First-principles data

ThCr2Si2-type YIr<sub>2</sub>Si<sub>2</sub>, (001)-oriented surface
functional: DFT-r2SCAN
work function: 2.8 eV

ScInS<sub>3</sub> (Cmc2<sub>1</sub>, no. 36)
functional: HSE06+D3
highest Γ-point phonon frequency without LO–TO splitting (HSE06): 368 1/cm
strongest IR line intensity normalized to the sum of all IR intensities, calculated with HSE06: 30 %
IR intensity of the strongest mode (HSE06): 778 km/mol per formula unit
total IR intensity per unit volume (HSE06): 24.55 km/mol per Å³

ZrSi<sub>2</sub>O<sub>6</sub> (C2/c, no. 15)
functional: r2SCANh
low-frequency dielectric constant: 9

PrGeH (Cmcm, no. 63)
functional: DFT-r2SCAN
remark: without scattering by electrons; metallic, and in good metals electrons carry most of the heat; the lattice part leaves out scattering by electrons, so may be too high
lattice thermal conductivity κ<sub>a</sub> at room temperature from r2SCAN BTE calculations: 12.67 W/mK
lattice contribution to the thermal conductivity along b at room temperature (Boltzmann transport, r2SCAN meta-GGA): 7.64 W/mK
κ<sub>L</sub> along c at room temperature (r2SCAN-BTE): 16.64 W/mK
mean κ<sub>lat</sub> at room temperature with no phonon–isotope scattering (r2SCAN phonon BTE): 13.00 W/mK
phonon thermal conductivity κ<sub>ph</sub> in the direction where it is highest, from the Boltzmann equation with r2SCAN at room temperature: 16.64 W/mK

Mn3In2Cl8 (C2/m)
functional: DFT-r2SCAN
maximum on-site magnetic moment: 4.44 μB
magnetization: 0.00 T
energy change from FM to the most stable non-FM ordering: -2 meV per magnetic atom

AgCd<sub>2</sub>AlS<sub>4</sub> (I-42m, no. 121)
functional: Boltzmann equation in r2SCAN+rVV10
Wigner coherence term as a fraction of the total lattice thermal conductivity at room temperature (r2SCAN, Boltzmann transport): 4.57 %
ratio of largest to smallest principal lattice thermal conductivity at room temperature from the phonon Boltzmann equation at the r²SCAN level: 1.06
minimum principal component of κ<sub>ph</sub>(300 K) from the BTE at the r²SCAN level: 1.89 W/mK
mean phonon Γ/ω at room temperature (r2SCAN BTE): 2.55 %
κ<sub>l</sub>,avg (300 K, phonon BTE, r2SCAN): 1.97 W/mK

olivine-type CaYGaO4 (Pnma)
functional: DFT-r2SCAN
mean atomic volume: 14 Å³ per atom

olivine Mg<sub>2</sub>SiO<sub>4</sub>
functional: DFT-r2SCAN
phonon thermal conductivity κ<sub>ph</sub> in the direction where it is highest, from the Boltzmann equation with r2SCAN at room temperature: 13.97 W/mK